## Sc5Mg2Ni2Au (space group P4/mbm)
DFT (r2SCAN) results
states at Fermi level with spin-orbit coupling: 0.65 per eV per atom

## CsTlGeI4 (space group I4mm)
r2SCAN with spin–orbit coupling results
valence spin splitting: 0.00 meV
conduction spin splitting: 0.00 meV
conduction spin splitting coefficient α: 0.30 eV Å

## RbAmC2O6 (space group C2/c, #15)
DFT (r2SCAN) results
sizes of spin moments (with spin-orbit coupling, Am): 5.35 μB
net spin moment (with spin-orbit coupling): 5.85 μB per formula unit

## SrMn2(PO4)2 (space group P-1)
hybrid DFT (HSE06) results
theoretical least direct gap: 5.03 eV

## K2VO6P (space group P21/c, #14)
DFT (r2SCAN) results
hole mass (along c): 14 m_e
hole mass (along b): 40 m_e

## Nb3Ti3GeSi2 (space group P-62m, #189)
DFT (r2SCAN) results
reflectance (450 nm): 41 %
reflectance (550 nm): 60 %
reflectance (633 nm): 62 %
reflectance (650 nm): 62 %

## lanthanum yttrium copper germanide LaY2Cu4Ge4 (space group Immm, #71)
DFT (r2SCAN) results
interband ε2 (3 eV): 18
interband ε2 (5 eV): 10

## SrMgAg4Sn2 intermetallic (space group R-3m, #166)
DFT (r2SCAN) results
states at the Fermi level per eV per atom of its element (Sr 4d): 0.53
states at the Fermi level per eV per atom of its element (Ag 4d): 0.035
states at the Fermi level per eV per atom of its element (Sn 5s): 0.027
states at the Fermi level per eV per atom of its element (Sn 5p): 0.34

## plutonium titanium chloride PuTiCl6 (space group C2/m, #12)
r2SCAN+U+rVV10 results
nearest neighbours (Ti–Cl): 2.41 Å
nearest neighbours (Pu–Cl): 2.72 Å

## barium manganese copper arsenide BaMnCuAs2 (space group I-4m2, #119)
DFT (r2SCAN) results
net magnetic moment: 0.8 μB/atom

## La2WO6 (space group P212121)
DFT (r2SCAN) results
energy above hull: 16 meV/atom
cohesive energy: 6.91 eV/atom
density: 6.89 g/cm³
formation energy with spin-orbit coupling: -3.252 eV/atom
lab value: La2WO6 (phase not stated): formation enthalpy = -3.233 eV/atom

## gadolinium thulium silver oxide GdTmAg2O4 (space group P-3m1, #164)
DFT (r2SCAN) results
net moment without the 4f moments of Tm: 0.00 μB per formula unit

## ScNi4Ga intermetallic (space group Cmmm, #65)
DFT (r2SCAN) results
bulk modulus: 168 GPa

## Rb2U2VSe6 (space group C2/m)
r2SCAN+rVV10 results
nearest neighbours (V–Se): 2.70 Å
nearest neighbours (U–Se): 2.83 Å
nearest neighbours (Rb–Se): 3.40 Å

## Pt4Zn intermetallic (space group I4/m, #87)
DFT (r2SCAN) results
mean interband ε2 from 800 to 2500 nm: 55

## BaRuAgP (space group P4/nmm)
DFT (r2SCAN) results
resistivity times mean free path along worst axis: 44.8 ×10⁻¹⁶ Ω m²

## CoPd6Cu (space group P4/mmm)
DFT (r2SCAN) results
resistivity times mean free path along worst axis: 9.04 ×10⁻¹⁶ Ω m²
spin polarisation of current: 29 %

## ZrNb2Te6 (space group C2/m)
r2SCAN+rVV10 results
formation energy: -0.7 eV/atom

## FeTc2O8 (space group C2/m)
r2SCAN+rVV10 results
magnetisation: 0.30 T
spin polarisation at Fermi level: -100 %

## thallium iron chloride TlFe2Cl6 (space group C2, #5)
r2SCAN+U+rVV10 shifted to the HSE06 gap results
theoretical onset above band gap: 0.72 eV
onset of direct absorption at 10 per μm: 3.41 eV
direct absorption at 589 nm: 0.21 per μm
efficiency of an ideal solar cell 0.5 μm thick by direct absorption: 10.8 %

## ordered Zr0.5Ti0.5Zn (space group P4/mmm, #123)
DFT (r2SCAN) results
shear modulus: 57.4 GPa
Young's modulus: 148 GPa
Poisson ratio: 0.29
density: 6.69 g/cm³
hydrostatic bulk modulus: 119 GPa
universal anisotropy index: 1.9

## Ca3PtCu (space group Pmmn)
DFT (r2SCAN) results
elastic constant (C11): 72.3 GPa
elastic constant (C12): 37.2 GPa
elastic constant (C13): 34.9 GPa
elastic constant (C22): 51.1 GPa
elastic constant (C23): 10.0 GPa
elastic constant (C33): 70.1 GPa

## Nb12PtAl3 intermetallic (space group Pmmm, #47)
DFT (r2SCAN) results
nearest neighbours (Nb–Nb): 2.49 Å
nearest neighbours (Nb–Al): 2.86 Å
nearest neighbours (Nb–Pt): 2.87 Å

## LaMg4Co intermetallic (space group Pmma, #51)
DFT (r2SCAN) results
resistivity times mean free path along worst axis: 29.1 ×10⁻¹⁶ Ω m²